{"compound": "Sb2Ge3O9", "system": "sheet, +1.5% uniaxial strain in its plane, at right angles to a shortest lattice vector, other dimensions held", "method": "LAK", "EA [eV]": 1.86}
{"compound": "Bi3SbTe6", "system": "sheet, -2.4% biaxial strain in its plane", "method": "HSE06", "EA [eV]": 3.80}
{"compound": "GeSe2Zn", "system": "sheet, on the lattice of CdGeSe2", "method": "LDA", "remark": "doubtful", "EA [eV]": 5.51}
{"compound": "Cl18Pb2SiZn3", "system": "sheet", "method": "PBEsol+D3(BJ)", "EA [eV]": 6.19}
{"compound": "GeS", "system": "sheet, on the lattice of GeSe", "method": "PBE", "EA [eV]": 3.67}
{"compound": "TlBr", "system": "sheet, +0.8% biaxial strain in its plane", "method": "PBE", "EA [eV]": 2.46}
{"compound": "CrGe2MoTe6", "system": "sheet", "method": "PBE", "EA [eV]": 4.79}
{"compound": "S2Zr", "system": "sheet, +0.75% biaxial strain in its plane", "method": "HSEsol", "EA [eV]": 5.03}
{"compound": "SSeW", "system": "sheet, -0.5% biaxial strain in its plane", "method": "PBEsol", "EA [eV]": 3.63}
{"compound": "CrBr3", "system": "sheet", "method": "PBE", "EA [eV]": 4.75}
{"compound": "SeTeW", "system": "sheet, +1.2% biaxial strain in its plane", "method": "PBEsol", "EA [eV]": 3.74}
{"compound": "HfS4Ti", "system": "sheet", "method": "PBE", "EA [eV]": 5.64}
{"compound": "S3SeW2", "system": "sheet, on the lattice of Re2S3Se", "method": "HSE06", "remark": "doubtful", "EA [eV]": 3.71}
{"compound": "GaTe", "system": "sheet, +4% uniaxial strain in its plane, at right angles to a shortest lattice vector", "method": "HSE06@PBE", "EA [eV]": 3.17}
{"compound": "BiSb5Te9", "system": "sheet, +2% uniaxial strain in its plane, at right angles to a shortest lattice vector", "method": "HSE06@PBE", "EA [eV]": 4.35}
{"compound": "Bi2O4Sr", "system": "sheet, +1.5% biaxial strain in its plane", "method": "LAK", "EA [eV]": 1.83}